Calculated properties

Ni5Cu3 (space group R-3m), neutral Ni vacancy (site 2 of 3), 32-atom cell, Ni-rich | SevenNet-0 (machine-learned potential) | defect formation enthalpy ΔH<sub>f</sub>: 0.84 eV
PbSnSSe (space group P2/m), Sn<sub>S</sub>[0], 32-atom cell, chemical potentials of the pure elements | r²SCAN (remark: doubtful) | defect formation enthalpy ΔH<sub>f</sub>: 2.09 eV
Sc4AgZnGa2 (space group R-3m), neutral Ga vacancy, 32-atom cell, from the pure elements | PBEsol | defect formation enthalpy ΔH<sub>f</sub>: 2.42 eV
ZrCu<sub>7</sub>Al<sub>5</sub> (space group C2), Cu<sub>Al</sub>[0] (next to 4 Al, 6 Cu and 2 Zr), 26-atom cell, chemical potentials of the pure elements | PBEsol | defect formation enthalpy ΔH<sub>f</sub>: 0.71 eV
Sr<sub>2</sub>UCu<sub>2</sub>S<sub>5</sub> (space group C2/m), V<sub>Cu</sub>[0], 30-atom cell, chemical potentials of the pure elements | SevenNet-l3i5 (machine-learned potential) | defect formation enthalpy ΔH<sub>f</sub>: -0.10 eV
Zn8SSe4Te3 (space group Pm), neutral Te vacancy (site 2 of 3), 32-atom cell, from the pure elements | PBEsol | defect formation enthalpy ΔH<sub>f</sub>: 2.85 eV
SrZn<sub>2</sub>AlSi (space group I4mm), V<sub>Sr</sub>[0], 25-atom cell, chemical potentials of the pure elements | PBEsol (remark: doubtful) | defect formation enthalpy ΔH<sub>f</sub>: 3.28 eV
Mn<sub>2</sub>ZnO<sub>6</sub> (space group P-31m), Cu<sub>i</sub>[0], 27-atom cell, chemical potentials of the pure elements | MS-PBEl (remark: doubtful: it includes the strain energy of another functional's geometry) | defect formation enthalpy ΔH<sub>f</sub>: -1.15 eV